HSE06 hybrid DFT run on Al2IrTi2 in P-1, no. 2 finished: N(E) within ~0.4 eV of EF = 0.547 states/eV per atom
DFT (PBEsol) run on ordered Sn0.5Ge2.5C in R3m, no. 160, -1.5% isotropic strain within the (0001) plane finished: N(E) within ~0.2 eV of EF = 0.109 states/eV per atom, ΔE vs. the undeformed cell = 4.737 meV per atom, average of the two in-plane principal stresses (tension taken as positive) = -2.813 GPa
r2SCAN meta-GGA run on ordered Cd0.5Hg0.5Se0.25S0.5Te0.25 in Pm, no. 6, +1% uniaxial strain parallel to [010] (remark: without LO-TO splitting) finished: ω_max(Γ) = 257 cm⁻¹
DFT-LDA run on AlB2-type VB2 in P6/mmm finished: N(E) within ~0.2 eV of EF = 0.387 states/eV per atom, average band velocity magnitude at EF = 5.103 10⁵ m/s
r2SCAN meta-GGA run on beryllium peroxide in Pa-3, no. 205, +1% isotropic strain within the (001) plane finished: mass density = 3.445 g cm⁻³, mean nearest-neighbour (NN) spacing = 1.572 Å, smallest first-neighbour distance of beryllium = 1.798 Å, d_max from Be to its first coordination shell = 1.839 Å, strain perpendicular to the (001) plane = -0.838 %
DFT (PBEsol) run on ordered Hg0.25Mg0.75Te in P-43m, no. 215 finished: linear birefringence (e-ray index minus o-ray index) = 0.000
BLYP run on Pd4TaMg3 in P4/mmm, no. 123 (remark: doubtful: it includes the strain energy of another functional's geometry) finished: enthalpy of formation = -0.63 eV atom⁻¹
r2SCAN meta-GGA run on SrTiSb in I4/mmm, +0.5% biaxial strain in the (110) plane finished: N(E) within ~0.2 eV of EF = 0.958 states/eV per atom, ΔE vs. the undeformed cell = 0.434 meV per atom, average of the two in-plane principal stresses (tension taken as positive) = 0.520 GPa